First-principles data

With PBE, we obtain for the (001) surface of LiAlO2 in P41212 (6.3 Å film) a CBM depth below vacuum of 2.45 eV.
Calculations on the aluminum nitride(110) surface in F-43m (10.8 Å thick) with PBEsol yield a CBM depth below vacuum of 3.09 eV. Measurements on AlN (phase not stated) find an electron affinity of 1.9 eV (clean surface, approximate).